We ran r2SCAN+rVV10 on Ba2MnSe3 (space group Pnma) (remark: without scattering by spins) and found that its κ_lat along the a axis at room temperature from the phonon Boltzmann equation in r2SCAN is 1.61 W/mK, its lattice contribution to the thermal conductivity along b at room temperature (Boltzmann transport, r2SCAN meta-GGA) is 2.64 W/mK, its c-axis lattice thermal conductivity at room temperature from the Boltzmann transport equation with r2SCAN is 1.39 W/mK, its directionally averaged lattice thermal conductivity κ_l at room temperature for a monoisotopic composition (Peierls–Boltzmann equation, r2SCAN) is 1.91 W/mK and its LTC in the direction of easiest heat flow at room temperature from the phonon Boltzmann equation at the r2SCAN level is 2.64 W/mK. We ran r2SCAN on the (201) facet of BiIrTe (space group P2_13) and found that its surface energy σ is 0.93 J m⁻².